How well do first-principles methods describe monoclinic FeNbO4 (P2/c)?

Highest zone-center phonon (calculated without LO-TO splitting). Calculations give 807 cm⁻¹ with r²SCAN+U. In the lab it is 818 cm⁻¹ (monoclinic, Ag, highest Raman-active mode, Raman spectroscopy).

Band gap. Calculations give 1.93 eV with r²SCAN+rVV10, 1.62 eV with LDA+U, 0.88 eV with GGA-PBE, 2.59 eV with r²SCAN+U, 1.75 eV with r²SCAN, 2.96 eV with GW (G₀W₀@r²SCAN), 3.57 eV with HSE and 1.90 eV with mBJ. In the lab it is 2.04 eV (optical gap, monoclinic, powder, diffuse reflectance).

Curie-Weiss temperature. Calculations give -72 K with r²SCAN+U. In the lab it is -122 K (monoclinic, fit above 60 K, minor α-Fe2O3 impurity, Curie-Weiss fit).